{"compound": "cubic ZnAuSb", "space_group": "F-43m", "method": "r2SCAN", "C11 [GPa]": 98.7, "C12 [GPa]": 83.1, "C44 [GPa]": 17.5}
{"compound": "tetragonal Ta2TiZnBa4O12", "space_group": "P4/mmm", "method": "r2SCAN", "ΔH_f [eV/atom]": -3.17}
{"compound": "rhombohedral ZrHSeI", "space_group": "R3m", "method": "HSE06", "computed E_gap [eV]": 2.25}
{"compound": "monoclinic Y6SiAs2Se3", "space_group": "C2/m", "method": "r2SCAN", "occupied As 4p band center relative to the Fermi level [eV]": -3.23, "number of electrons in occupied 4p states per Se atom": 4.7, "occupied Se 4p band center relative to the Fermi level [eV]": -4.71}
{"compound": "monoclinic OsScLi4O6", "space_group": "C2", "method": "r2SCAN", "energy above the hull (EAH) [meV per atom]": 5, "cohesion energy [eV/atom]": 5.24, "mass density [g/cc]": 5.29, "formation energy with SOC [eV/atom]": -2.283}
{"compound": "tetragonal Zn8Co4Hf", "space_group": "I4/mmm", "method": "r2SCAN", "μ_0M [T]": 0.39, "degree of spin polarisation at the Fermi energy [%]": -11}
{"compound": "monoclinic NpYCl6", "space_group": "C2", "method": "r²SCAN+rVV10 shifted to the HSE06 gap", "energy at which direct absorption first reaches 1 per micrometre [eV]": 3.72, "computed energy difference ΔE (absorption onset minus band gap) [eV]": 0.13, "energy at which direct absorption first reaches 10 per micrometre [eV]": 4.64, "direct contribution to the absorption coefficient at 589 nm [per μm]": 0.00, "ideal solar conversion efficiency of a 0.5 micron thick PV cell without phonon-assisted absorption [%]": 0.5}
{"compound": "monoclinic W2Nb3Ta2", "space_group": "C2/m", "method": "r2SCAN", "ΔH_f [eV/atom]": -0.04}